[HSE06 on r²SCAN geometries] amorphous gallium zinc oxide with an atomic Ga:Zn ratio of 2:1, Ga atom (bonded to 4 O; 3.65 Å from the defect) at interstitial H (charge -1; as H on metal; nearest metals Ga at 1.5 Å, Zn at 2.4 Å, Ga at 2.5 Å, Ga at 2.9 Å and Ga at 3.3 Å) (remark: such values missed their lab check; a learned potential made the glass; usually not the lowest form at this charge): ⁷¹Ga quadrupole coupling C_Q (eQV_zz/h) = 14.5 MHz
[LAK on r²SCAN geometries] amorphous indium gallium oxide with an atomic In:Ga ratio of 1:1, Ga atom (with a share of the trapped electrons; neighbours O at 1.89, 1.93 and 1.96 Å; nearest metal In at 2.77 Å; 1.69 Å from the defect) at an O vacancy with one H 3.2 Å away (charge -1; as H on metal; the missing O was bonded to 3 In and 1 Ga; the metals nearest to the vacant site are Ga at 1.7 Å, In at 1.8 Å, In at 2.5 Å, Ga at 3.6 Å and Ga at 3.7 Å) (remark: such values missed their lab check; a learned potential made the glass; metals trap two of the electrons, and in HSE06 such forms are almost never as stable as charge +1): ⁷¹Ga quadrupole coupling C_Q (eQV_zz/h) = -28.1 MHz, asymmetry parameter of the nuclear quadrupole interaction = 0.11
[r2SCAN meta-GGA] amorphous indium gallium oxide with an atomic In:Ga ratio of 1:5, Ga atom (bonded to 4 O; 3.52 Å from the defect) at interstitial H (charge +1; as a hydroxyl; nearest metals Ga at 2.3 Å, Ga at 2.5 Å, In at 2.8 Å, Ga at 2.8 Å and In at 3.3 Å) (remark: such values missed their lab check; a learned potential made the glass; includes a lasting rearrangement of the glass): ⁷¹Ga quadrupole coupling C_Q (eQV_zz/h) = 17.7 MHz, asymmetry parameter of the nuclear quadrupole interaction = 0.79
[LAK on r²SCAN geometries] amorphous gallium zinc oxide with an atomic Ga:Zn ratio of 5:1, Ga atom (bonded to 4 O; to 5 O without the defect; 3.90 Å from the defect) at interstitial H (charge -1; as a hydroxyl; nearest metals Zn at 2.2 Å, Ga at 2.6 Å, Ga at 2.7 Å, Ga at 2.8 Å and Ga at 2.9 Å) (remark: such values missed their lab check; a learned potential made the glass; metals trap two of the electrons; includes a lasting rearrangement of the glass): ⁷¹Ga quadrupole coupling C_Q (eQV_zz/h) = 14.4 MHz